With GW (G0W0@PBE), we obtain for ordered AlP₀.₅As₀.₅ (R3m, rhombohedral) (+1% equibiaxial strain in (0001)) a computed energy band gap of 2.10 eV.

With rVV10, we obtain for C (R-3m) (-0.5% uniaxial strain along [11-20]) a unit cell dimension c of 20.62 Å, a mass density of 2.205 g/cm3, a mean NN distance of 1.422 Å, a shortest bond length from C to its first coordination sphere of 1.422 Å, a maximum first-shell C–neighbour separation r_max of 1.426 Å and a strain averaged over the two transverse directions of 0.046 %. As measured, unstrained C (graphite, P63/mmc) has a density of 2267 kg/m³.

With PBEsol, we obtain for InGa4YN6 (Cm) an electron effective mass m* of 0.14 m_0.

Calculations on Cs₃BrI₂ (C2/m, monoclinic) (at 1.5 gigapascals) with PBE+D3(BJ) yield a volume per atom of 41.9 Å^3/atom.